Calculated properties

| formula | case | theory | remark | H–Cl distance between the reacting atoms in the transition state [Å] | Hf–O distance between the reacting atoms in the transition state [Å] | O–H distance between the reacting atoms in the transition state [Å] | Hf–Cl distance between the reacting atoms in the transition state [Å] |
|---|---|---|---|---|---|---|---|
| OH-terminated amorphous SiO2 (4.1 OH nm⁻²) | reaction O-H* + HfCl4 → O-HfCl3* + HCl at a full inhibitor layer of 1,2,4-triazole (bound by triazole + OH* → C2H2N3* + H2O; 3.4 per nm²), less one molecule per cell,, 1.45 nm² cell | r2SCAN+rVV10 | one patch of a glass that a learned potential made; the slab has a lower form | 1.76 | 2.35 | 1.04 | 3.36 |